Calculated properties

When a Ga vacancy with extra H near the interface of a-HfO₂ deposited on a-InGa₃Zn₂O₈ (3.0 Å into the a-InGa₃Zn₂O₈ from interface 1) is calculated with HISS (remark: one site in one model; a metastable level in HSE06; the passivant doesn't stay bonded at the defect; includes a wider rearrangement of the stack; its depth differs with its charge; the same calculation in HSE06 missed its lab check), the Et − Ev (+1/0), a-InGa₃Zn₂O₈ is 2.47 eV.